PBE0-D3(BJ)//ωB97X-D3(BJ) run on gaseous Nb(NtBu)Br, name: bromo(tert-butylimido)niobium (remark: not checked against measurements) finished: vertical ionization energy = 6.93 eV, adiabatic ionization energy = 6.75 eV, vertical electron affinity = 1.11 eV, adiabatic electron affinity = 1.50 eV, anion vertical detachment energy = 1.84 eV
B2GP-PLYP-D3(BJ)//ωB97X-D3(BJ) run on gaseous PS, name: phosphorus monosulfide (remark: not checked against measurements) finished: vertical ionization energy = 7.91 eV, adiabatic ionization energy = 7.89 eV, vertical electron affinity = 1.31 eV, adiabatic electron affinity = 1.51 eV, anion vertical detachment energy = 1.67 eV
PBE0-D3(BJ)//ωB97X-D3(BJ) run on gaseous Nb(NtBu)F2, name: (tert-butylimido)difluoroniobium (remark: not checked against measurements) finished: vertical ionization energy = 8.03 eV, adiabatic ionization energy = 7.60 eV, vertical electron affinity = 1.01 eV, adiabatic electron affinity = 1.09 eV, anion vertical detachment energy = 1.15 eV
B2GP-PLYP-D3(BJ)//ωB97X-D3(BJ) run on gaseous NMe, name: methylnitrogen (remark: not checked against measurements) finished: vertical ionization energy = 11.10 eV, adiabatic ionization energy (the cation is rearranged) = 7.61 eV
r2SCAN-D4//ωB97X-D3(BJ) run on gaseous SnMeF, name: fluoro(methyl)tin (remark: not checked against measurements) finished: vertical ionization energy = 8.77 eV, adiabatic ionization energy = 8.50 eV, vertical electron affinity = 0.90 eV, adiabatic electron affinity = 1.02 eV, anion vertical detachment energy = 1.07 eV
B2GP-PLYP-D3(BJ)//ωB97X-D3(BJ) run on gaseous LaMe3, name: trimethyllanthanum (remark: not checked against measurements) finished: vertical ionization energy = 8.10 eV, adiabatic ionization energy = 7.23 eV, vertical electron affinity = 0.64 eV, adiabatic electron affinity = 0.69 eV, anion vertical detachment energy = 0.74 eV
B2GP-PLYP-D3(BJ)//ωB97X-D3(BJ) run on gaseous InMe(NHMe), name: methyl(methylamido)indium (remark: not checked against measurements) finished: vertical ionization energy = 7.22 eV, adiabatic ionization energy = 6.11 eV, vertical electron affinity = 1.05 eV, adiabatic electron affinity = 1.51 eV, anion vertical detachment energy = 1.74 eV
r2SCAN-D4//ωB97X-D3(BJ) run on gaseous GeH(GeH3), name: (germyl)hydridogermanium (remark: this method's mean absolute error is over its lab check's limit) finished: vertical ionization energy = 8.67 eV
ωB97M-V//ωB97X-D3(BJ) run on gaseous W(C6H6)(CO)3, name: (benzene)tricarbonyltungsten (remark: not checked against measurements) finished: vertical ionization energy = 7.19 eV, adiabatic ionization energy = 7.03 eV, adiabatic electron affinity = 0.28 eV, anion vertical detachment energy = 0.95 eV
r2SCAN-D4//ωB97X-D3(BJ) run on gaseous InMe2(CH2SiMe3), name: dimethyl(trimethylsilylmethyl)indium (remark: not checked against measurements) finished: vertical ionization energy = 8.11 eV, adiabatic ionization energy = 7.39 eV, adiabatic electron affinity = 0.53 eV, anion vertical detachment energy = 1.19 eV
B2GP-PLYP-D3(BJ)//ωB97X-D3(BJ) run on gaseous Co(iPr-amd), name: (N,N'-diisopropylacetamidinato)cobalt (remark: not checked against measurements; spin-contaminated; an electronic state is unsure) finished: vertical ionization energy = 5.67 eV, adiabatic ionization energy = 5.45 eV, vertical electron affinity = 0.42 eV
ωB97M-V//ωB97X-D3(BJ) run on gaseous Bi(vinyl), name: vinylbismuth (remark: not checked against measurements) finished: vertical ionization energy = 7.45 eV, adiabatic ionization energy = 7.43 eV, vertical electron affinity = 1.12 eV, adiabatic electron affinity = 1.19 eV, anion vertical detachment energy = 1.18 eV
CCSD(T)//ωB97X-D3(BJ) run on gaseous CClBr2, name: dibromochloromethyl radical (remark: not checked against measurements) finished: vertical ionization energy = 8.22 eV, vertical electron affinity = 0.97 eV, adiabatic electron affinity = 2.29 eV, anion vertical detachment energy = 3.25 eV
r2SCAN-D4//ωB97X-D3(BJ) run on gaseous Si(SiCl3), name: (trichlorosilyl)silicon (remark: not checked against measurements) finished: vertical ionization energy = 7.93 eV, adiabatic ionization energy (the cation is rearranged) = 7.52 eV, vertical electron affinity = 1.16 eV, adiabatic electron affinity = 2.52 eV, anion vertical detachment energy = 3.00 eV
CCSD(T)//ωB97X-D3(BJ) run on gaseous SnH2(CF3), name: dihydrido(trifluoromethyl)tin (remark: not checked against measurements) finished: vertical ionization energy = 8.96 eV, adiabatic ionization energy = 8.05 eV, vertical electron affinity = 1.98 eV, adiabatic electron affinity = 2.66 eV, anion vertical detachment energy = 3.19 eV
r2SCAN-D4//ωB97X-D3(BJ) run on gaseous RhH(PF3), name: hydrido(trifluorophosphine)rhodium (remark: not checked against measurements) finished: vertical ionization energy = 8.20 eV, adiabatic ionization energy = 7.95 eV, vertical electron affinity = 0.78 eV, adiabatic electron affinity = 1.42 eV, anion vertical detachment energy = 2.53 eV
PBE0-D3(BJ)//ωB97X-D3(BJ) run on gaseous SnBrI3, name: bromotriiodotin (remark: not checked against measurements) finished: vertical ionization energy = 9.33 eV, adiabatic ionization energy = 9.14 eV, adiabatic electron affinity = 2.82 eV
ωB97M-V//ωB97X-D3(BJ) run on gaseous SiH2(NEtMe), name: (ethylmethylamido)dihydridosilicon (remark: not checked against measurements) finished: vertical ionization energy = 6.92 eV, adiabatic ionization energy = 6.12 eV, vertical electron affinity = 0.39 eV, adiabatic electron affinity = 1.18 eV, anion vertical detachment energy = 1.97 eV
B2GP-PLYP-D3(BJ)//ωB97X-D3(BJ) run on gaseous Ge(OH)4, name: tetrahydroxygermane (remark: not checked against measurements) finished: vertical ionization energy = 11.98 eV, adiabatic ionization energy = 11.01 eV, adiabatic electron affinity = -0.08 eV, anion vertical detachment energy = 2.10 eV
r2SCAN-D4//ωB97X-D3(BJ) run on gaseous NiO, name: nickel monoxide (remark: not checked against measurements; the double hybrid and the other functionals disagree) finished: vertical ionization energy = 9.27 eV
CCSD(T)//ωB97X-D3(BJ) run on gaseous ZrOI, name: iodooxozirconium (remark: not checked against measurements) finished: vertical ionization energy = 7.01 eV, adiabatic ionization energy = 7.03 eV, adiabatic electron affinity = 1.77 eV
ωB97M-V//ωB97X-D3(BJ) run on gaseous BClI2, name: chlorodiiodoborane finished: vertical ionization energy = 9.56 eV
r2SCAN-D4//ωB97X-D3(BJ) run on gaseous PtF4, name: platinum tetrafluoride (remark: not checked against measurements) finished: vertical ionization energy = 12.11 eV, adiabatic ionization energy = 12.04 eV, vertical electron affinity = 4.42 eV, adiabatic electron affinity = 4.74 eV, anion vertical detachment energy = 4.82 eV
B2GP-PLYP-D3(BJ)//ωB97X-D3(BJ) run on gaseous InCl(NH3), name: amminechloroindium (remark: not checked against measurements) finished: vertical ionization energy = 8.67 eV, adiabatic ionization energy = 8.19 eV, adiabatic electron affinity (the anion is in loosely held pieces) = 0.16 eV, anion vertical detachment energy (the anion is in loosely held pieces) = 0.62 eV